DFT results

PBE0-D3(BJ) run on gaseous RuI4 finished: energy of the quintet relative to the singlet = 21.3 kJ/mol, energy of the triplet relative to the singlet = 23.7 kJ/mol